DFT results

Task: estimate the r2SCAN result for Ce2SnPbO6 (R3) (remark: doubtful: this method may have relaxed the cell to another structure than the given one).
Answer: formation energy from the elements -2.57 eV/atom

Task: estimate the r2SCAN result for zinc blende SiSn (remark: doubtful: it includes the strain energy of another functional's geometry).
Answer: formation energy from the elements 0.16 eV/atom

Q: What does SevenNet-0 (machine-learned potential) give for Sc2YN3 (C2/m, monoclinic)?
A: The formation energy from the elements is -1.84 eV/atom.

Task: estimate the vdW-DF-cx result for Zr3CN2 (C2/m, monoclinic) (ordered C2/m structure with 50% unlike-atom pairs).
Answer: formation energy from the elements -1.87 eV/atom

Q: What does LDA give for CaCo2O4 (Fd-3m)?
A: The formation energy from the elements is -1.88 eV/atom.

Task: estimate the AM05 result for Fe4P (P-43m, cubic) (remark: doubtful: it includes the strain energy of another functional's geometry).
Answer: formation energy from the elements 0.58 eV/atom

In experiments on CoSe2 (Pa-3), the formation enthalpy is -92.5 kJ/mol (298.15 K, from cell measurements at 343 to 431 K, electrochemical cell).
Q: What does PBEsol give for pyrite-type CoSe2 (remark: doubtful)?
A: The formation energy from the elements is -0.36 eV/atom.

Task: estimate the TPSS result for HfZr4C2P3 (R-3m, rhombohedral) (remark: doubtful: it includes the strain energy of another functional's geometry).
Answer: formation energy from the elements -1.22 eV/atom

Task: estimate the PET-OMAD-S (machine-learned potential) result for ScNbB4 (P6/mmm, hexagonal).
Answer: formation energy from the elements -0.92 eV/atom

Task: estimate the LDA result for Cs3NbO8 (I-42m, tetragonal) (remark: doubtful: it includes the strain energy of another functional's geometry).
Answer: formation energy from the elements -1.66 eV/atom

Q: What does PBE give for NbSiC2 (P3m1) (P3m1 order with 38% unlike pairs) (remark: doubtful: it includes the strain energy of another functional's geometry)?
A: The formation energy from the elements is 0.07 eV/atom.

When AgInTe2 (I-42d) is measured, the formation enthalpy is -123 kJ/mol.
Q: What does PBEsol give for AgInTe2 (P4/mmm, tetragonal)?
A: The formation energy from the elements is -0.15 eV/atom.